First-principles data

- PtScO2 (space group R-3m, No. 166), (01-12)-oriented surface: r²SCAN γ_surf 0.87 J/m^2
- LaI2F (space group I4/m, No. 87), (310)-oriented surface: r2SCAN+rVV10 γ_surf 0.09 J/m^2
- Cu3ZnAlSnO6 (space group C2, No. 5), (100)-oriented surface: r²SCAN γ_surf 0.88 J/m^2
- La2AlRhO6 (space group R-3), (01-15) surface: r²SCAN (remark: may be polar) γ_surf 1.72 J/m^2